First-principles data

According to RPBE//rev-vdW-DF2, SiH2Cl2 adsorbed on the mixed cobalt/silicon-terminated (100) face of CoSi already covered with 8.5 chlorine atoms per square nanometer (supercell area of 1.17 nm²) (remark: a rough estimate, and no saddle) has an energy to press the molecule through the layer, relative to the gas of 2.46 eV.
At the rev-vdW-DF2 level, Si2H6 adsorbed on Si-terminated C54-TiSi2(111) precovered with 4.4 CH3CH(CH3)O per nm² (1.36 nm² cell) (remark: the search may have missed a lower arrangement of the layer; a rough estimate, and no saddle) shows an energy to press the molecule through the layer, relative to the gas of 0.30 eV.
At the optB88-vdW//rev-vdW-DF2 level, Si2H6 adsorbed on Cl-precovered Mo(110) with 8.9 Cl atoms per nm² (supercell area of 1.12 nm²) (remark: a rough estimate, and no saddle) shows an energy to press the molecule through the layer, relative to the gas of 0.53 eV.
At the RPBE//rev-vdW-DF2 level, Al(C2H5)3 on C2H5-covered, Al-terminated θ-CuAl2(001) (C2H5 coverage 6.2 nm⁻²) (supercell area of 1.46 nm²) (remark: a rough estimate, and no saddle; the path's top lies elsewhere) shows an energy to press the molecule through the layer, relative to the gas of 3.51 eV.
At the optB88-vdW//rev-vdW-DF2 level, Ta(CH3O)5 adsorbed on Al-terminated Al3Ta(110) precovered with 7.5 CH3 per nm² (1.86 nm² cell) (remark: a rough estimate, and no saddle; the path's top lies elsewhere) shows an energy to press the molecule through the layer, relative to the gas of 0.41 eV.